DFT results

| Crystal | Symmetry | Method | Remark | Result |
|---|---|---|---|---|
| rhombohedral Pt6Ba2SiAs | R-3m | r2SCAN | - | elastic stiffness constant C11 185 GPa; elastic stiffness constant C12 99.6 GPa; elastic stiffness constant C13 91.3 GPa; elastic stiffness constant C33 169 GPa; elastic stiffness constant C44 25.2 GPa; elastic stiffness constant C14 -10.6 GPa |
| orthorhombic PdIr2Mg3Y2La | Amm2 | r2SCAN | - | elastic stiffness constant C44 30.4 GPa; elastic stiffness constant C55 44.5 GPa; elastic stiffness constant C66 40.7 GPa |
| rhombohedral CoZnF6 | R-3 | r²SCAN+U | - | elastic stiffness constant C11 76.8 GPa; elastic stiffness constant C12 2.5 GPa; elastic stiffness constant C13 39.3 GPa; elastic stiffness constant C33 115 GPa; elastic stiffness constant C44 51.5 GPa; elastic stiffness constant C14 -21.0 GPa |
| orthorhombic Ni12SiB5 | Immm | r2SCAN | - | elastic stiffness constant C11 392 GPa; elastic stiffness constant C12 171 GPa; elastic stiffness constant C13 191 GPa; elastic stiffness constant C22 390 GPa; elastic stiffness constant C23 169 GPa; elastic stiffness constant C33 404 GPa |
| Yb2Ni12As7 | P-6 | r2SCAN | - | elastic stiffness constant C11 231 GPa; elastic stiffness constant C12 126 GPa; elastic stiffness constant C13 111 GPa; elastic stiffness constant C33 210 GPa; elastic stiffness constant C44 36.8 GPa |
| Ni3AlSi | C2/m | r2SCAN | - | elastic stiffness constant C44 104 GPa; elastic stiffness constant C55 73.0 GPa; elastic stiffness constant C66 79.1 GPa; elastic stiffness constant C15 27.6 GPa; elastic stiffness constant C25 20.6 GPa; elastic stiffness constant C35 -48.2 GPa |
| monoclinic Bi3La4N2 | C2/m | r²SCAN+rVV10 | - | elastic stiffness constant C44 30.1 GPa; elastic stiffness constant C55 20.1 GPa; elastic stiffness constant C66 35.9 GPa; elastic stiffness constant C15 15.0 GPa; elastic stiffness constant C25 16.0 GPa; elastic stiffness constant C35 17.6 GPa |
| monoclinic MnCaF5 | C2/c | r²SCAN+U | - | elastic stiffness constant C11 160 GPa; elastic stiffness constant C12 22.0 GPa; elastic stiffness constant C13 55.2 GPa; elastic stiffness constant C22 133 GPa; elastic stiffness constant C23 60.7 GPa; elastic stiffness constant C33 96.8 GPa |
| rhombohedral AlZn3Sc4 | R-3m | r2SCAN | - | elastic stiffness constant C11 170 GPa; elastic stiffness constant C12 48.2 GPa; elastic stiffness constant C13 27.3 GPa; elastic stiffness constant C33 192 GPa; elastic stiffness constant C44 44.9 GPa; elastic stiffness constant C14 -25.9 GPa |
| orthorhombic CrO | Cccm | r²SCAN+U | - | elastic stiffness constant C11 154 GPa; elastic stiffness constant C12 126 GPa; elastic stiffness constant C13 123 GPa; elastic stiffness constant C22 158 GPa; elastic stiffness constant C23 133 GPa; elastic stiffness constant C33 372 GPa |
| triclinic C20H36NiS8 | P-1 | r²SCAN+rVV10 | - | elastic stiffness constant C24 0.0 GPa; elastic stiffness constant C25 0.0 GPa; elastic stiffness constant C26 4.5 GPa; elastic stiffness constant C34 1.1 GPa; elastic stiffness constant C35 4.6 GPa; elastic stiffness constant C36 -0.8 GPa |
| monoclinic Hg3Cs2I8 | Cm | r²SCAN+rVV10 | - | elastic stiffness constant C11 20.6 GPa; elastic stiffness constant C12 8.2 GPa; elastic stiffness constant C13 5.0 GPa; elastic stiffness constant C22 19.0 GPa; elastic stiffness constant C23 5.0 GPa; elastic stiffness constant C33 15.9 GPa |
| rhombohedral ScCo2SbO6 | R3 | r²SCAN+U | - | elastic stiffness constant C15 -6.2 GPa |
| monoclinic AlSbTe3 | P21/m | r²SCAN+rVV10 | elastically unstable | elastic stiffness constant C44 4.9 GPa; elastic stiffness constant C55 4.8 GPa; elastic stiffness constant C66 -0.7 GPa; elastic stiffness constant C15 1.6 GPa; elastic stiffness constant C25 -1.3 GPa; elastic stiffness constant C35 2.2 GPa |
| triclinic C13H21NO2 | P-1 | r²SCAN+rVV10 | - | elastic stiffness constant C45 5.0 GPa; elastic stiffness constant C46 1.0 GPa; elastic stiffness constant C56 2.7 GPa |
| tetragonal IrBaGe | P4/nmm | r²SCAN+rVV10 | - | elastic stiffness constant C11 121 GPa; elastic stiffness constant C12 31.9 GPa; elastic stiffness constant C13 14.9 GPa; elastic stiffness constant C33 25.9 GPa; elastic stiffness constant C44 9.6 GPa; elastic stiffness constant C66 61.4 GPa |
| tetragonal Pt3SmB | P4mm | r2SCAN | - | elastic stiffness constant C11 270 GPa; elastic stiffness constant C12 162 GPa; elastic stiffness constant C13 147 GPa; elastic stiffness constant C33 267 GPa; elastic stiffness constant C44 54.0 GPa; elastic stiffness constant C66 120 GPa |
| monoclinic NiGeSe | P21/c | r2SCAN | - | elastic stiffness constant C11 203 GPa; elastic stiffness constant C12 59.9 GPa; elastic stiffness constant C13 48.8 GPa; elastic stiffness constant C22 236 GPa; elastic stiffness constant C23 60.1 GPa; elastic stiffness constant C33 210 GPa |
| AgAuS2 | C2/m | r²SCAN+rVV10 | - | elastic stiffness constant C11 53.6 GPa; elastic stiffness constant C12 26.0 GPa; elastic stiffness constant C13 32.4 GPa; elastic stiffness constant C22 150 GPa; elastic stiffness constant C23 51.9 GPa; elastic stiffness constant C33 71.3 GPa |
| LaP2 | Cc | r2SCAN | - | elastic stiffness constant C46 2.5 GPa |
| LaZnSbO | R-3m | r2SCAN | - | elastic stiffness constant C11 124 GPa; elastic stiffness constant C12 42.4 GPa; elastic stiffness constant C13 42.4 GPa; elastic stiffness constant C33 136 GPa; elastic stiffness constant C44 6.0 GPa; elastic stiffness constant C14 0.6 GPa |
| tetragonal PtRh2Ti3 | P4/mmm | r2SCAN | - | elastic stiffness constant C11 305 GPa; elastic stiffness constant C12 101 GPa; elastic stiffness constant C13 171 GPa; elastic stiffness constant C33 291 GPa; elastic stiffness constant C44 74.1 GPa; elastic stiffness constant C66 47.4 GPa |
| monoclinic C2H7NO3S | P21/c | r²SCAN+rVV10 | - | elastic stiffness constant C44 10.6 GPa; elastic stiffness constant C55 15.9 GPa; elastic stiffness constant C66 12.1 GPa; elastic stiffness constant C15 -3.5 GPa; elastic stiffness constant C25 4.0 GPa; elastic stiffness constant C35 2.6 GPa |
| rhombohedral Ga2Ti5C3 | R-3m | r2SCAN | - | elastic stiffness constant C11 360 GPa; elastic stiffness constant C12 78.9 GPa; elastic stiffness constant C13 72.5 GPa; elastic stiffness constant C33 305 GPa; elastic stiffness constant C44 120 GPa; elastic stiffness constant C14 1.1 GPa |